{"formula": "surface reaction O2_ads → 2 O_ads at the N/Ti-terminated (100) surface of TiN", "xc": "RPBE//rev-vdW-DF2", "remark": "no saddle was found on the path", "ΔE_max of the proposed path vs. adsorbed reactant [eV]": 0.01, "barrier along the proposed path, relative to the gas-phase reactant [eV]": -2.39}
{"formula": "rutile TiO2 with 2 Y for Ti and 1 O vacancy in 24 formula units", "case": "lowest arrangement found, stress-free, space group P1, the ideal rutile cell's axes a ≤ b, single domain at 0 K and fixed strain", "xc": "r2SCAN+rVV10 with PBEsol's Born charges and ε∞", "remark": "this method missed its lab check; the rutile cell can't hold a distortion that may lower it; a very soft mode makes the permittivity uncertain along one axis; the cell is polar, so this may be a frozen ferroelectric's response; undoped rutile TiO2 comes out much too soft", "smallest principal value of the zero-frequency dielectric tensor": 66.8, "intermediate principal component of the diagonalized static dielectric tensor": 90.8, "ε_static (largest eigenvalue)": 300}